compound; case; theory; remark; length of each of the 2 shortest P–Si contacts, counting neighbors of P and of its unrelaxed position [Å]; P–Si bond-stretching force constant k (2 closest Si among the neighbours of P and of its original site) [eV/Å²]; distance r(P–Si) to the 3rd nearest of the Si atoms adjacent to P or to its site before relaxation [Å]; P–Si stretching force constant for the 3rd nearest Si among the neighbors of P and of its initial site [eV/Å²]
β-trisilicon tetranitride; P_N, 6h N site, q = -2, P off-site; DFT-HSE06; its small supercell probably lowers the symmetry; 2.12; 15.5; 2.15; 12.2